Simulation summary

Q: What does vdW-DF3-opt2 give for an Ag2 Pd1 Y3(110) slab in P4/mmm (5.0 Å thick layer) (remark: doubtful: it includes the strain energy of another functional's geometry)?
A: The E_surf is 1.13 J m-2.

Task: estimate the rVV10 result for S4 Se2 Sn2 Zr1 in C2/m.
Answer: GH 17.57 GPa, Young's modulus E in the Hill approximation 45.14 GPa and Poisson's ratio (Voigt–Reuss–Hill average) 0.284